Q: What does r2SCAN+U give for NiSnO3 in R3c (at 600 K)?
A: The phonon frequency below which 50% of the heat is carried is 70 cm^-1 and the phonon frequency below which 90% of the heat is carried is 206 cm^-1.